cubic barium titanium oxide | DFT-PBE | heat of formation: -3.09 eV per atom [experiment: BaTiO3 (P4mm): formation enthalpy = -1659.8 kJ/mol (298 K)]